Calculated properties

When Al on Ga's site next to Zr on Ga's site in β-Ga2O3 (C2/m) (charge +1, on the Ga site with 6 O at 1.94 to 2.07 Å, atom: O with 1 Ga at 1.87 Å, 1 Al at 1.91 Å and 1 Zr at 2.02 Å, 1.9 Å from the defect) is calculated with r²SCAN ΔSCF (remark: such values missed their lab check), the core-level O 1s binding-energy shift (relative to the same site in the perfect crystal) is 0.66 eV, the core-level O 1s binding-energy shift (relative to the mean over O's sites in the perfect crystal) is 0.44 eV, the initial-state part of the O 1s shift (relative to the same site in the perfect crystal) is 0.58 eV and the final-state (screening) part of the O 1s shift (relative to the same site in the perfect crystal) is 0.08 eV.
When an O atom (neighbours Ga at 1.81 Å (which has 4 O), Ga at 1.86 Å (4 O), Zn at 1.91 Å (4 O)) in a-Ga-Zn-O (cation ratio Ga:Zn = 2:1) (no defects, quench #7) is calculated with LAK ΔSCF on r²SCAN geometries (remark: not checked against measurements; a learned potential made the glass), the core-level O 1s binding-energy shift (relative to its element's mean in the defect-free film) is 0.69 eV.
When an O atom (bonded to 1 Ti at 1.92 Å and 2 Zr at 2.00 to 2.06 Å; 2.5 Å from the defect's centre; 1.9 Å into the orthorhombic Hf0.5Zr0.5O2 from the electrode's outer plane that the polarization points away from) at interstitial N (1.4 Å outside the electrode's outer plane that the polarization points away from) in a stack of o-Hf<sub>0.5</sub>Zr<sub>0.5</sub>O<sub>2</sub> layer with TiN(111) contacts on both sides and a surplus of 5.6 O atoms per nm² is calculated with LAK ΔSCF on r²SCAN geometries (remark: atoms' shifts narrowly missed their lab check; one small model of the interface; the oxide has a head-to-head domain wall; includes a wider rearrangement of the stack; atoms move off their sites; the shift's zero is unsure by a few tenths of an eV), the core-level O 1s binding-energy shift (relative to the mean line 3 to 5.5 Å from the metal in the orthorhombic Hf0.5Zr0.5O2 without the defect) is -1.72 eV.
We ran PBEsol ΔSCF on HSE06 geometries on an O atom (bonded to 2 Si at 1.60 to 1.64 Å with an angle of 156°; 2.4 Å from the defect's centre; 1.5 Å into the amorphous SiO2 from the interface at the N face (000-1) of GaN) at interstitial H (charge +1; 0.1 Å into the amorphous SiO2 from the interface at the N face (000-1) of GaN) in a stack of SiO2 on the polar faces of GaN (remark: atoms' shifts narrowly missed their lab check; one small model of the interface) and found that its core-level O 1s binding-energy shift (relative to the mean line inside the amorphous SiO2 without the defect) is 0.97 eV, its initial-state part of the O 1s shift (relative to the mean line inside the amorphous SiO2 without the defect) is 1.46 eV and its final-state (screening) part of the O 1s shift (relative to the mean line inside the amorphous SiO2 without the defect) is -0.49 eV.